Calculated properties

Compound	Space group	Case	Method	Remark	Result
conversion of adsorbed RhCl(CO)2 and adsorbed boron into adsorbed Rh(CO)2 and adsorbed BCl on Rh(100)	-	-	optB88-vdW//rev-vdW-DF2	this method puts whole depositions too far uphill	reaction energy with each species adsorbed separately 0.15 eV
a-InGaZnO4	-	reaction In-O + NH3 → In-NH2 + H-O of one molecule with one In-O bond, at one 2.09 Å bond chosen for a low-lying TS, where the attacked In has 5 O neighbors and the leaving O has 1 Zn and 2 In, at 93° and 132° to the bond	r2SCAN+rVV10	this method missed its lab check on reaction energies; a learned potential made the glass; other bonds change too; the search is unsure in glasses with a metal; includes a lasting rearrangement of the glass	G(products) − G(reactants) at 25 °C with each gas at 1 bar 0.86 eV; G(products) − G(reactants) at 400 °C with each gas at 1 bar 1.51 eV; G(products) − G(reactants) at 900 °C with each gas at 1 bar 2.32 eV
amorphous Zn2SiO4	-	reaction Si-O + NH3 → Si-NH2 + H-O of one molecule with one Si-O bond, at one 1.61 Å bond picked as typical, with the attacked Si bonded to 4 O, and the leaving O to 1 Si and 2 Zn at angles of 108° and 143° to the bond	r2SCAN+rVV10	this method missed its lab check on reaction energies; a learned potential made the glass; other bonds change too; the search is unsure in glasses with a metal; the attacked bond doesn't fully break	ΔEr with respect to the isolated gas molecule and the empty glass host (exothermic if < 0) 1.25 eV
Ge-H bond oxidation by H2O2 in water (SiGe cluster model Ge(SiH3)(OH)2-H)	-	with 3 extra explicit solvent waters and 1 molar etchant, an alternative (concerted oxidation) to the lowest-lying pathway found	LC-ωPBE-D3(BJ)/SMD//B3LYP-D4	this method missed its lab check; ωB97M-V's barriers for Ge and SiGe are far above those from measured etch rates	Gibbs free energy barrier at 25 °C (largest rise from the reactants or any preceding minimum) 188.4 kJ mol⁻¹
Si dangling bond back-bonded to three Si atoms near the HfO2/Si(001) interface	-	0.6 Å into the Si from interface 1, the upper (001) face of Si against HfO2, total charge 0, reaction: Si-H + H′2 → Si-H′ + HH′	r2SCAN	one path at one site in one model; an end point may not be fully relaxed; the same calculation in HSE06 missed its lab check	E(initial) w.r.t. isolated passivated site (q = 0) + gas-phase H2 0.30 eV; EFS relative to isolated neutral passivated site + H2(g) 0.41 eV
Pt-site Mn in free-standing 1T-PtSe2 single layer	-	-	r2SCAN+rVV10 with spin–orbit coupling	such values missed their lab check	(0/1-) defect level above the top of the valence band 1.30 eV; (0/1-) defect level below the bottom of the conduction band 0.09 eV; (0/-1) charge transition level relative to the vacuum level -4.45 eV; (1-/2-) defect level above the top of the valence band 2.14 eV; (1-/2-) defect level below the bottom of the conduction band -0.75 eV; (-1/-2) charge transition level relative to the vacuum level -3.61 eV
reaction Hf(cyclo[CCHCHCHCH])CpCl2* → HfCpCl2* + cyclo[CCHCHCHCH]* on Si-terminated HfSi(210) (axes b < c < a)	-	-	harmonic transition-state theory on RPBE//rev-vdW-DF2	an adsorbate's ring lies on the surface, and has nearly left its metal; no saddle was found on the path	lg(k_fwd/s⁻¹) at 200 °C 6.2; lg(k_fwd/s⁻¹) at 300 °C 7.5; lg(k_fwd/s⁻¹) at 400 °C 8.5
Si0.5Ge0.5(100)-(2×1), with one H on each dimer atom, then modified (H replaced by F: 4.9 per nm²)	-	recoil ejection of Ge from the surface, kick along the outward normal to the Ge atom, which has 2 Ge-Si and 1 Ge-Ge bonds to the surface and lies 2.62 Å below the highest atom, 1.22 nm² cell at 0 K, one trajectory after a recoil of 7.486 eV	r2SCAN molecular dynamics	-	perpendicular kinetic energy E⊥ of Ge at 136.3 fs 0.83 eV; perpendicular kinetic energy E⊥ of Ge at 173.8 fs 0.58 eV; perpendicular kinetic energy E⊥ of Ge at 217.3 fs 0.43 eV
amorphous gallium zinc oxide with an atomic Ga:Zn ratio of 1:1	-	Zn atom (bonded to 4 O at 1.97 to 2.20 Å), defect-free, melt-quenched sample 7	r2SCAN	such values missed their lab check; a learned potential made the glass	electric quadrupole interaction constant C_Q(⁶⁷Zn) 36.1 MHz; EFG tensor asymmetry 0.26
clean iridium (111) surface	-	ordered monolayer of the alkyne C10H18 (R-C≡CH → RCC* + ½ H2, R = octyl), 4.49 molecules per square nanometre, with 2 in the computational cell	rev-vdW-DF2	not checked against measurements; a thicker slab probably binds a little more strongly	SAM formation energy per molecule vs the unfunctionalized surface and gas-phase precursor (negative if exothermic) -2.25 eV; grafting energy per unit area from the vapour onto the ungrafted surface (negative = favourable) -10.1 eV/nm²
(-111) facet of monoclinic HfO2 hydroxylated to 2.3 terminal and 2.3 bridging OH sites per nm²	-	band of the antisymmetric Si-Cl stretch of Cl bonded to Hf and Si (mixed with the antisymmetric Hf-O stretch of O bonded to three Hf and Si; antisymmetric Hf-O stretch of OH bonded to two Hf; one mode per cell) at the reacting site after the step O-H* + SiCl4 → O-SiCl3* + HCl, cell area 1.3 nm²	rev-vdW-DF2	not checked against measurements; the product may have lower forms; less sure, as it couples to atoms that were held	IR intensity per cell with the field normal to the surface 0.1 km/mol
amorphous indium zinc oxide with an atomic In:Zn ratio of 1:2	-	O atom (neighbours Zn at 1.94 Å (which has 4 O), In at 2.06 Å (5 O), In at 2.10 Å (6 O)), undefected host, quenched structure no. 2, broadening width 1 eV, energies corrected to reproduce the experimental peak in ZnO	r2SCAN with a full core hole	not checked against measurements; a learned potential made the glass	O K-edge absorption intensity at the top of peak 1 of 2 (as a cross section) 0.85 Mb; O K-edge XANES peak height (absolute cross section, 2nd of 2 peaks) 0.85 Mb
sapphire (aluminum oxide)	-	interstitial silicon (Si_i), direction-averaged, q = +2, n_def = 1e20 cm⁻³, carrier-phonon scattering not included	r2SCAN + T-matrix and Boltzmann transport	this method missed its lab check on dopants that give free carriers; the defect's scattering is probably a little low	phonon thermal conductivity at 200 K 40.3 W/m·K; phonon thermal conductivity at 400 K 19.5 W/m·K; phonon thermal conductivity at 600 K 13.8 W/m·K
7 at.% F-doped silica glass (SiOF) modeled as Si36F8O68	-	reaction Si-F + H2S → Si-SH + HF of one molecule with one Si-F bond, attack at Si bearing 1 F and 3 O, leaving F attached to 1 Si, at one 1.58 Å bond selected for a low-energy TS	PBE0-D3(BJ) on r2SCAN+rVV10 geometries	the glass is a bond-switching model	calculated gamma-point energy gap of the simulation cell before exposure to the molecule 8.46 eV; calculated Γ-point electronic gap of the cell in the initial state (molecule in place, not yet reacted) 6.09 eV; calculated HOMO–LUMO gap of the transition-state cell at Γ 7.92 eV; calculated Eg(Γ) of the product cell 6.59 eV
SiH2I2* → SiHI2* + H* on Ni/Si-terminated NiSi(111) with 2.6 preadsorbed PF3 per nm²	-	surface cell area 1.16 nm²	rev-vdW-DF2	this method missed its lab check on clean surfaces' barriers; an adsorbed state may be short-lived; the barrier may be too high, as the path starts above the reactants' lowest state; the layer rearranges into a higher form than its reference, and a lower one may exist	reverse Ea relative to isolated adsorbed products 2.06 eV
interstitial hydrogen in amorphous tin zinc oxide (Sn:Zn = 1:2)	-	sample #3, 154 atoms	HSE06 (relaxed in HSE06) + transition-state theory with r2SCAN prefactors	a learned potential made the glass; the activation energy is too high, to judge by measurements on In-Ga-Zn oxides	log10 of the defect diffusion coefficient in cm²/s at 100 °C, with the Fermi level at the CBM and trapping at charge -1 -17.3; log10 of the defect diffusion coefficient in cm²/s at 200 °C, with the Fermi level at the CBM and trapping at charge -1 -13.9; log10 of the defect diffusion coefficient in cm²/s at 300 °C, with the Fermi level at the CBM and trapping at charge -1 -11.8; log10 of the defect diffusion coefficient in cm²/s at 400 °C, with the Fermi level at the CBM and trapping at charge -1 -10.2
2H-tungsten diselenide	-	complex formed by a phosphorus-for-selenium substitution and a vacancy on the tungsten sublattice (PSe–VW), 2H polytype, lattice fixed to experiment, defect charge -1, point group Cs	HSE06	the ground state's spin is unsure	phosphorus–selenium bond distance in the defect center 2.309 angstrom
single layer of SnS-type SnTe	-	at +2% strain along the armchair axis with the other axis held, in a form that is relaxed from a start with the two planes slid opposite ways, and the metals close together between the chalcogens, on the polar form's lattice	r2SCAN	not checked against measurements	ΔE vs. the polar structure 102.24 meV per 4-atom cell
cubic Y2O3	Ia-3	Fe on Y's site, charge +2, spin 3/2, on the Y site with 6 O at a mean 2.28 Å, about S6 symmetry, nucleus: Fe with 6 O at 1.94 Å, part of the defect and with the most spin	HSE06	transition-metal guests' couplings missed their lab check; the orbital term is left out, and may be large	principal component of the ⁵⁷Fe hyperfine tensor (smallest in absolute value) -13.1 MHz; principal component of the ⁵⁷Fe hyperfine tensor (second largest in magnitude) -14.6 MHz; ⁵⁷Fe hyperfine A-tensor principal value (largest in magnitude) -14.6 MHz; core spin-polarisation part of the isotropic HFCC a_iso of ⁵⁷Fe -38.1 MHz
interstitially incorporated Ni in amorphous La2Hf2O7	-	q = +1 e, averaged over the simulation cells	r2SCAN	not checked against measurements; a learned potential made the glass	effective migration barrier over 10 Å, measured from the lowest site 1.32 eV
niobium trialuminide	I4/mmm, No. 139	vacancy-mediated migration of vanadium, substitutional on the Al site, paired with V_Al	PBEsol on r2SCAN geometries	not checked against measurements	solute–vacancy binding energy (positive = attractive) 0.37 eV
GB diffusion of C in the Σ5 (210)[001] symmetric tilt GB of fcc Ag	-	-	RPBE	the same calculation in r2SCAN missed its lab check	carbon interstitial migration energy in the [001] direction 0.26 eV; carbon interstitial migration energy in the [1-20] direction 0.31 eV
α-SiO2 (cristobalite) (101) with 4.9 surface Si-CH3 moieties per nm²	-	etch step (*O)3Si(CH3) + HF(g) + HF(g) → (*O)3SiF + CH4(g) + HF(g) (HF replacing CH3, with a second HF as the proton's relay), 1.63 nm² surface cell	HSE06-D3(BJ)//r2SCAN+rVV10	-	E_LUMO of the reacted slab (E_vac = 0, any gas product removed) -0.82 eV
hexagonal lanthana	P-3m1, No. 164	complex formed by an aluminum-for-lanthanum substitution and a nitrogen-for-oxygen substitution (AlLa–NO), charge +4, at a 4-fold site of O, C1 symmetry, local vibrational mode: the 2nd highest of 6, an asymmetric O-N-O stretch	r2SCAN	its lab check passed, but had no case like this	harmonic ¹⁴N → ¹⁵N isotope shift for the defect N atom -19.4 cm-1
zinc(II) selenide	-	V_Zn, charge state -2, free-carrier scattering neglected	HSE06 (partly with r2SCAN force constants) + T-matrix and Boltzmann transport	the same calculation in r2SCAN missed its lab check on dopants that give free carriers; the defect's scattering is probably a little low; a lower structure may have been missed; this charge state may not be the stable one	threshold defect concentration (10% decrease in lattice thermal conductivity κ_lat, 300 K) 1e+19 cm⁻³; threshold defect concentration (50% decrease in lattice thermal conductivity κ_lat, 300 K) 1.7e+20 cm⁻³
AlH3(N(CH3)3) adsorbed on Al/Rh-terminated RhAl(110) precovered with 5.9 Cl per nm²	-	1.01 nm² cell	r2SCAN+rVV10//rev-vdW-DF2	the same calculation in rev-vdW-DF2 missed its lab check on clean surfaces; the layer rearranges into a higher form than its reference, and a lower one may exist; it may split as it lands	ΔΔE_ads vs. clean surface (positive = weaker binding) 0.43 eV
regular Si-Si bond near the SiO2/relaxed Si0.25Ge0.75(001) interface	-	0.7 Å into the Si0.25Ge0.75 from interface 2, total charge 0, reaction: Si-Si + H2O → Si-OH + H-Si	r2SCAN	one path at one site in one model; the bonds that change differ from those named; the reactants have a lower arrangement; not checked against measurements	IS energy referenced to the separated reactants, neutral site and gas-phase H2O 0.02 eV
V_Si near the interface of HfO2/SiO2 on Si0.75Ge0.25(001) strained to Si	-	1.6 Å from interface 4 on the Si0.75Ge0.25 side, lower Si0.75Ge0.25 (001) abutting SiO2, 4×Si coordination	HSE06	one site in one model; shallow levels aren't counted; includes a wider rearrangement of the stack	most stable defect charge state with the Fermi energy at the valence-band maximum of Si0.75Ge0.25 0.00 e; stable charge state for the Fermi level at the Si0.75Ge0.25 conduction band minimum -1 e
gaseous SiMe2Br	-	name: bromodimethylsilicon	binary-encounter-Bethe (BEB) theory on G0W0 levels//ωB97X-D3(BJ)	this method missed its lab check	peak total electron-impact ionisation cross-section 14.4 Å²
a-Hf2Si2O5N2	-	reaction Si-N + H2 → Si-H + H-N of one molecule with one Si-N bond, at the TS of a bond of 1.69 Å taken as typical, attacked Si having 2 O and 2 N neighbours, leaving N having 3 Si neighbours at 120° and 151° from the bond	r2SCAN+rVV10	a learned potential made the glass; other bonds change too; the attacked bond doesn't fully break	imaginary wavenumber ν̃‡ with the spectator glass atoms fixed 1235 cm-1; leaving-group distance d(Si–N_lg) at the attacked Si 1.79 angstrom; d(Si–H) between the attacked atom and the attacking atom from the molecule 1.67 angstrom; internuclear distance r between the attacking and transferred H atoms of the molecule 1.15 angstrom; distance between the leaving N and the transferred H 1.21 angstrom
the reaction Cu(dmap)* → Cu* + dmap* on Al/Cu-terminated η2-CuAl(001) (axes b < c < a)	-	dmap: 1-dimethylamino-2-propoxide	RPBE//rev-vdW-DF2	the surface itself rearranges; DFT didn't follow the whole path	activation energy from the adsorbed reactant 0.64 eV
sphalerite (zinc sulphide)	-	tin-for-zinc substitution (SnZn), ground-state configuration in each charge state	r2SCAN	not checked against measurements	principal value of the isotropic elastic dipole tensor, P, for q = +1 and EF = E_VBM (positive = expansive) 9.6 eV